At the r2SCAN+rVV10 level, AlSiTe (R-3m) shows a formation energy of -0.29 eV/atom. According to r2SCAN, the (10-12) surface of Nb2Ni3Ga (#194) has a surface energy of 2.39 J/m2. At the r2SCAN+rVV10 level, CoIn4 (#123) shows a net magnetic moment of 0.00 μB/atom. At the BSE on r2SCAN level, AgPtPS2 (#14) (element: S) shows a depth of the S K edge's first peak under the conduction band by the Bethe-Salpeter equation of 0.1 eV and a linear dichroism of the S K edge of 0.26 Mb. At the r2SCAN+rVV10 level, MgBeSn2P4 (#82) shows a net magnetic moment of 0.00 μB/atom. According to r2SCAN+U, Gd3CuO6 (#2) has a calculated Kane energy of the transition across the least direct gap of 0.01 eV, a calculated height of the onset of absorption above the band gap of 0.41 eV, a birefringence at 589 nm of 0.688 and a refractive index at 589 nm of 2.46. At the r2SCAN, intrinsic part, bands filled at 300 K level, TiTaC2 (R-3m) shows a spin Hall conductivity in r2SCAN with the spin along its own flow of 45 ħ/e S/cm and a spin Hall conductivity in r2SCAN of -285 ħ/e S/cm. At the r2SCAN level, Sr2ZnSi3 (#69) shows a spread of the superconducting gap over the Fermi surface in r2SCAN, with any correction for spin-orbit coupling of 73 %, a London penetration depth without defects in r2SCAN, with any correction for spin-orbit coupling of 82 nm, a coherence length without defects in r2SCAN, with any correction for spin-orbit coupling of 49 nm, a product of λ and the phonons' mean square energy in r2SCAN, with any correction for spin-orbit coupling of 279 meV² and a logarithmic mean energy of the phonons that couple in r2SCAN, with any correction for spin-orbit coupling of 13.6 meV. At the HSE06 level, CaCdO2 (Pmma) shows a volume of 15.8 Å³/atom. According to r2SCAN, Lu2Co2Zn (#65) has a density of 9.72 g/cm³, an energy above competing phases of 69 meV/atom, a cohesive energy of 4.13 eV/atom and a states at Fermi level of 0.47 per eV per atom. According to r2SCAN, Ca2Ir3O8 (#166) has a formation energy of -1.62 eV/atom. At the r2SCAN, quasi-harmonic to first order level, Zr2CuSb3 (#115) shows a mean linear thermal expansion at 300 K by r2SCAN of 11.4 10⁻⁶/K, a mean linear thermal expansion from 300 to 1000 K by r2SCAN of 11.6 10⁻⁶/K, a mean Grüneisen parameter at 300 K by r2SCAN of 1.80 and a thermal pressure coefficient at 300 K by r2SCAN of 3.28 MPa/K. At the r2SCAN+U level, Sr2GaNbO6 (#87) shows a formation energy of -3.06 eV/atom. At the r2SCAN0 level, La2Si3O9 (#2) shows a calculated band gap of 7.26 eV. At the PBEsol level, LiZr3In4 (#139) shows a volume of 20.8 Å³/atom. According to G0W0@PBEsol, Mg2Pd3Au (#65) (start: PBEsol) has a lifetime of electrons at 2 eV by G0W0 from PBEsol of 10.9 fs, an inelastic mean free path of electrons at 2 eV by G0W0 from PBEsol of 11.5 nm, a lifetime of holes at 2 eV by G0W0 from PBEsol of 9.3 fs, an inelastic mean free path of holes at 2 eV by G0W0 from PBEsol of 1.7 nm and an inelastic mean free path of electrons at 5 eV by G0W0 from PBEsol of 2.2 nm. According to r2SCAN, the (101) surface of BaAg2Sn2 (#139) has a work function of 2.67 eV. According to r2SCAN+U+rVV10, Ba4CaCu2O6(CO3) (#25) has a net magnetic moment of 0.00 μB/atom. At the r2SCAN+rVV10 level, the (010) surface of ThSn2 (#63) shows a work function of 4.05 eV. At the r2SCAN level, the (100) surface of TiWN2 (#123) (remark: perhaps lowered by a distortion) shows a surface energy of 1.40 J/m2. At the r2SCAN, from the optical spectrum level, Nb7B4C4 (Immm) shows a plasma energy of the free electrons of 3.79 eV. According to r2SCAN, ZrGe4O10 (P-1) has a density of 6.00 g/cm³, an energy above competing phases of 83 meV/atom and a cohesive energy of 5.44 eV/atom. At the Boltzmann equation in r2SCAN+U, with V's mass set to 10 level, Ca2VO3 (#12) (temperature: 300, mass of: V, mass: 10.0) (remark: without scattering by spins) shows a lattice thermal conductivity along b at 300 K by the Boltzmann equation in r2SCAN+U, with one element's mass changed of 21.00 W/(m K) and a lattice thermal conductivity along c at 300 K by the Boltzmann equation in r2SCAN+U, with one element's mass changed of 20.78 W/(m K). According to r2SCAN+U, Li4Ni3Ti3Sb2O16 (#8) has a density of 4.83 g/cm³ and an energy above competing phases of 24 meV/atom.